Calculated properties

DFT (r2SCAN) run on NiCr2Te3 in R-3c, #167 finished: bulk modulus B = 64 GPa
r2SCAN+rVV10 run on Cs2LiAlAsP in Cmce, #64 finished: bulk modulus B = 25 GPa
r2SCAN+rVV10 run on Mg27Te16Se7S4 in F-43m finished: bulk modulus B = 43 GPa
r2SCAN+rVV10 run on CdZn4Te5 in P3m1 finished: bulk modulus B = 49 GPa